Simulation summary

Compound, Space group, System, Functional, Remark, Result, observed
orthorhombic ordered Ta0.75Nb0.25C, #47, -, DFT-PBEsol, -, V/N 11.0 Å³ per atom, -
trigonal Zn6SSe5, #156, -, DFT-PBEsol, -, me* 0.11 m0, -
orthorhombic Y3NbO7, #65, -, DFT-r2SCAN, -, V/N 13.4 Å³ per atom, -
W4S5Se3, Cm, Cm order with 55% unlike pairs, PET-OMat-S+D3(BJ) (machine-learned potential), -, total energy with respect to the Cm configuration with 45% unlike-atom pairs -2.084 meV atom⁻¹, -
Cd4Zn2S3Se3, P3m1, +1.5% biaxial strain in the (0001) plane, DFT-PBE, -, theoretical band gap 0.64 eV, -
rhombohedral Si7C3, #160, -, BLYP, -, minimum optical phonon frequency ω_min at the Γ point (imaginary modes negative) 103.6 cm-1, -
SiGe, P3m1, -, GW (G₀W₀@PBE), -, theoretical band gap 0.85 eV, "Si0.5Ge0.5 (alloy, amorphous): optical gap 1.43 eV (film, hydrogenated a-Si,Ge:H, about 50 at.% Ge, magnetron sputtered, Tauc plot)"
cubic Li3Pb, #225, using the Li3Ge cell parameters, DFT-PBE, without LO-TO splitting, top zone-centre optical mode 420 cm-1, -
Y2PdInSn4, P4/mmm, -3% uniaxial strain along [110], DFT-PBEsol, -, a-axis lattice constant 4.561 Å; c 8.723 Å; ρ 8.004 g/cm3; average nearest-neighbor distance 3.088 Å; smallest first-neighbour distance of yttrium 3.065 Å; longest Y–neighbour distance in the first coordination sphere 3.293 Å, -
lead chloride (PbCl2), -, 2D form, DFT-PBE, -, minimum optical phonon frequency ω_min at the Γ point (imaginary modes negative) 77.14 cm-1, -
tetragonal KLaZr2O6, #123, under an applied pressure of 5 GPa, DFT-PBEsol, -, a-axis lattice constant 4.051 Å; c 8.244 Å; ρ 5.603 g/cm3; average nearest-neighbor distance 2.195 Å; smallest first-neighbour distance of zirconium 2.041 Å; longest Zr–neighbour distance in the first coordination sphere 2.081 Å, -
PtSSe, -, "2D form, under an in-plane biaxial strain of +1.6%", rev-vdW-DF2, without LO-TO splitting, top zone-centre optical mode 311 cm-1, -
Pt3TeSSe4, -, "2D form, -0.8% uniaxial strain along the shortest lattice vector", PET-OMat-S (machine-learned potential), -, E(ε) − E(0) 0.519 meV atom⁻¹; uniaxial stress as force per unit width (positive for tension) -0.482 N/m, -
BiSbO4, Cmmm, +0.8% biaxial strain in the (001) plane, DFT-PBEsol, -, directionally averaged hole effective mass (harmonic mean) 0.687 m0; E(ε) − E(0) 1.274 meV atom⁻¹; average of the two in-plane principal stresses (tension taken as positive) 2.035 GPa, -
Au, Fm-3m, -, PBE+D3(BJ)+SOC, -, density of states within about 0.2 eV of the Fermi energy 0.298 states/eV per atom; average vF 12.86 10⁵ m/s, -
tetragonal Fe2CoZn, #123, -, PET-OMat-S (machine-learned potential), -, V/N 12.0 Å³ per atom, -
tetragonal barium titanate, #99, uniaxial strain ε = -1.5% along [001], DFT-PBE, doubtful, directionally averaged hole effective mass (harmonic mean) 1.211 m0, -
monoclinic Zr6Au2Cu, #12, "[010], [100] shear strain component = +3.6%", EAM (force field), doubtful: it relaxed to a cell whose proportions differ from the given one's by over 8%, E(ε) − E(0) 0.831 meV atom⁻¹; shearing stress (τ) 0.350 GPa, -
trigonal ordered HfS0.5Se1.5, #156, -, PBE+D3(BJ), -, ρ 7.367 g/cm3; average nearest-neighbor distance 2.622 Å; a-axis lattice constant 3.684 Å; c 24.01 Å; mean distance d_avg of the 6 nearest atoms from the Hf site 2.634 Å, -
germanium monosulfide (GeS), -, 2D form, HSE06@PBE, -, EA 3.09 eV, -
monoclinic ordered ScIn0.5Ga0.5O3, #8, -, MACE-MPA-0 (machine-learned potential), without LO-TO splitting, top zone-centre optical mode 664 cm-1, -
tetragonal Lu2AsN2, #139, under an applied pressure of 2 GPa, DFT-r2SCAN, -, a-axis lattice constant 3.533 Å; ρ 9.237 g/cm3; average nearest-neighbor distance 2.395 Å; mean distance d_avg of the 4 nearest atoms from the Lu site 2.202 Å, -
orthorhombic tridymite (SiO2), C2221, -, HSEsol, -, theoretical band gap 7.39 eV, "SiO2 (quartz, P3121): band gap 9.0 eV (approximate)"
Ca5Fe2As6, Pbam, -, DFT-PBE, -, a-axis lattice constant 11.44 Å; unit-cell parameter b 13.19 Å; c 4.085 Å, -